Simulation summary

wurtzite AlN, Ge incorporated on the Al sublattice paired with Ge incorporated on the Al sublattice (GeAl–GeAl), charge +1, spin 1/2, about Cs symmetry, nucleus: Ge with 4 N at 1.94 to 2.20 Å, part of the defect and with the most spin by PBEsol on HSE06 geometries (remark: this charge is never the stable one) → e²qQ/h of ⁷³Ge 8.55 MHz, atomic spin population (Voronoi partitioning) 0.260 electrons
alpha-Al$_2$O$_3$, C incorporated on the O sublattice paired with Ge incorporated on the Al sublattice (CO–GeAl), charge +1, spin 1, about C1 symmetry, nucleus: Ge with 1 C at 1.86 Å and 5 O at 1.86 to 2.03 Å, part of the defect, 1.86 Å from the atom with the most spin by r2SCAN on HSE06 geometries → e²qQ/h of ⁷³Ge 70.7 MHz, atomic spin population (Voronoi partitioning) 0.001 electrons
rutile GeO2 (P42/mnm), Cr on Ge's site, charge +1, spin 1/2, about D2h symmetry, nucleus: Ge with 6 O at 1.86 to 1.92 Å, 3.44 Å from the atom with the most spin, mean of 4 alike by DD-PBE0 on HSE06 geometries → e²qQ/h of ⁷³Ge 16.2 MHz, atomic spin population (Voronoi partitioning) 0.001 electrons